DFT results

optB88-vdW//rev-vdW-DF2 run on CH3CHC(O)CHCHCCH* + O* → CH2CHC(O)CHCHCCH* + OH* step on the (110) surface of Mo (remark: the same calculation in rev-vdW-DF2 missed its lab check) finished: Ea relative to separately adsorbed reactants = 1.43 eV
RPBE//rev-vdW-DF2 run on the reaction CH2CO* + O* → CHCO* + OH* on Ru(10-11) finished: Ea relative to separately adsorbed reactants = 1.42 eV
rev-vdW-DF2 run on C2H4* + O* → CH2CH* + OH* step on the (211) surface of Rh (remark: this method missed its lab check) finished: Ea relative to separately adsorbed reactants = 1.20 eV